Li1 Np3 O12 Rb4 (I4/mmm, #139)
functional: r2SCAN+U
formation energy from the elements: -2.6 eV/atom